Computed values

| crystal | system | method | remark | result |
|---|---|---|---|---|
| W(110), with half a layer of O in threefold hollows (2×1) | surface W atom (bonded to 2 O and 10 W, and to O of the adsorbate; 1.1 Å below the adsorbate-free surface's top heavy atom; one of 2 alike) beside reacted MoO2Cl2 (split into ClMoO2 (on W) and Cl (on W)), coverage 0.88 per nm² | RPBE ΔSCF on r2SCAN+rVV10 geometries | its lab check passed, but had no case like this; other products may be lower | BE(W 4f7/2) relative to the Fermi edge with single-line experimental calibration 31.91 eV; ΔBE(W 4f7/2) vs. the substrate peak 0.52 eV |
| MgO(100) (clean surface) | W atom (bonded to 4 N, and to O of the surface) of intact adsorbed W(NtBu)2(NMe2)2, coverage 0.57 per nm² | HSE06 ΔSCF on r2SCAN+rVV10 geometries | its lab check passed, but had no case like this; its calibration, in a metal, may not carry over; less sure for a transition metal in a compound | W 4f7/2 binding energy (referenced to the vacuum level of the adsorbate-free surface, calibrated to one measured line) 38.09 eV |
| a-Al2O3/a-InGa3Zn2O8 stack | added W atom (bonded to 5 O at 1.75 to 1.96 Å; 2.2 Å into the amorphous InGa3Zn2O8 from the interface) at W on Ga's site with added H (charge +4; 2.5 Å into the amorphous InGa3Zn2O8 from the interface) in a stack | r2SCAN ΔSCF on HSE06 geometries | atoms' shifts narrowly missed their lab check; one small model of the interface; includes a wider rearrangement of the stack; an unsure alignment; a lower structure may be missing; a final state kept from drawing electrons into an empty level | W 4f7/2 core level to amorphous InGa3Zn2O8 VBM energy separation (calibrated to one measured peak) 34.06 eV |